amorphous oxide of In and Zn in the atomic ratio 2:1, melt-quench model no. 8, without defects / HSE06 ΔSCF on r²SCAN geometries (remark: such values missed their lab check; a learned potential made the glass) / avg. O 1s − In 3d BE separation shift (sample minus In$_2$O$_3$ crystal) -0.10 eV / avg. O 1s − Zn 2p BE separation shift (sample minus ZnO crystal) -0.36 eV